Calculated properties

Crystal	Symmetry	System	Method	Remark	Substitution energy [eV]
MgPb$_2$Se$_3$	P$\bar{3}$m1, #164	iodine on the selenium site (ISe) (next to 6 Pb), on 1 of 12 sublattice sites	PET-OMAD-S (machine-learned potential)	-	0.5
Mo5Si3	C2/c	Au substituting for Mo (6-fold site), 1 in 20	DFT (r2SCAN)	-	2.4
BeP$_2$	C2/c, #15	lead on the phosphorus site (PbP) (site 1 of 5), on 1 of 16 sublattice sites	vdW-DF2	doubtful: it includes the strain energy of another functional's geometry	2.8
Hg$_3$AsS$_4$Br	P6$_3$mc, #186	gallium on the mercury site (GaHg), on 1 of 12 sublattice sites	MACE-MPA-0 (machine-learned potential)	-	-0.9